First-principles data

calcium indium chloride (CaInCl3) [Cmcm, #63], neutral interstitial hydrogen (H_i), 30-atom supercell, elemental reference states by BEEF-vdW (remark: doubtful: it includes the strain energy of another functional's geometry) → ΔEf 1.96 eV
potassium silver chloride (KAgCl3) [C2/c, #15], neutral chlorine vacancy (V_Cl) (2-fold site), cell size N_atoms = 30 by DFT (PBEsol) (remark: doubtful) → net spin magnetisation per cell 1 μ_B
Zr3S2Se4 [P3m1], Sb substituting for Se (site 4 of 4), 1 in 16 by DFT-LDA (remark: doubtful: the moment doesn't fit the electron count, so bands are partly filled on this k-mesh) → net spin magnetisation per cell 0.548 μ_B, largest on-site spin moment 0.101 μ_B
mercury magnesium selenide (HgMgSe2) [I-42d, #122] by OFR2 → ΔHf -0.75 eV atom⁻¹
Mn1 Ni1 S1 Te1 [R3m, #160], 2D sheet, 1L by rVV10 → ΔHf -0.24 eV atom⁻¹
Sc2RuIr, (110) film, about 9 Å thick, with Ag for the outermost Ir by BEEF-vdW → workfunction 4.28 eV
Mg8 Si1 Sn3 [Pm-3m, #221], (111) slab, 7.7 Å thick film by DFT (r2SCAN) → CBM depth below vacuum 2.80 eV
Y2PdGa [P21/m] by DFT (r2SCAN) → cell length a 5.921 angstrom, unit cell dimension b 4.490 angstrom, c-axis lattice parameter 7.474 angstrom
LaIrAs2 [R-3m], neutral As-on-Ir antisite, 32-atom cell, from the pure elements by DFT (PBEsol) → ΔEf 2.65 eV
Pd8InGa2 intermetallic [Immm, #71], (001) slab, 18.2 Å thick film by r²SCAN+SOC → mean density of states in a window of roughly ±0.2 eV centred on EF 0.369 states/eV per atom
YScAgCu intermetallic, (110) thin film, ca. 10 Å thick by HSE12 → mean density of states in a window of roughly ±0.2 eV centred on EF 0.569 states/eV per atom
strontium tin iodide (Sr2SnI6) [C2/m, #12], 2D sheet, 2-layer slab by r²SCAN+D3(BJ) → theoretical direct band gap 2.930 eV
La2Rh4AgAs3 [C222], Pt substituting for Rh (site 2 of 3), 1 in 12 by DFT (r2SCAN) → mean density of states in a window of roughly ±0.4 eV centred on EF 0.547 states/eV per atom
In1 P1 S2 Se2 [C2, #5], (100) slab, 11.8 Å thick film by DFT (r2SCAN) → theoretical direct band gap 2.049 eV
SrCaRhGa intermetallic, (11-20) thin film, approximately 11 Å thick, indexed in the ordered unit cell, with Al on the outermost Ga sites by hybrid DFT (HSE06) → theoretical band-gap energy 0.00 eV
gold gallium selenide (AuGaSe2) [Pna21, #33], (010) slab, 8.5 Å thick film by DFT (r2SCAN) → CBM depth below vacuum 3.66 eV
PdNi4 intermetallic [I4/mmm, #139], (101) slab, 10.1 Å thick film by DFT (r2SCAN) → theoretical band-gap energy 0.00 eV
RaAgPoF [P4/nmm], (100) surface, 7.0 Å film by hybrid DFT (HSE06) → theoretical band-gap energy 1.21 eV
magnesium copper aluminum germanide (Mg3CuAl3Ge2) [P-62m, #189], (10-10) slab, 17.4 Å thick film by r²SCAN-L → workfunction 3.88 eV
Ru2CoCuAl4 intermetallic [P4mm, #99], (110) slab, 6.3 Å thick film by HISS → magnetic moment per atom 0.22 μB/atom
TiPt2Ga [P63/mmc], (10-10) surface, 7.3 Å film by DFT (r2SCAN) → mean nearest-neighbor separation 2.501 angstrom, film thickness t from the outermost nuclear positions 5.817 angstrom, shortest interatomic distance 2.482 angstrom
Ac1 C1 F1 N2 [P21/m, #11], (010) slab, 12.3 Å thick film by r²SCAN+SOC → CBM depth below vacuum 0.83 eV
Ge3 Mo1 Si1 W1 [Cm, #8], neutral germanium vacancy (V_Ge) (next to 3 Ge, 3 Mo, 2 Si and 2 W), cell size N_atoms = 36 by DFT (r2SCAN) → mean density of states in a window of roughly ±0.4 eV centred on EF 0.333 states/eV per atom
Ta4PtNi intermetallic [P4/mcc, #124] by r²SCAN+rVV10 → mean density of states in a window of roughly ±0.4 eV centred on EF 0.801 states/eV per atom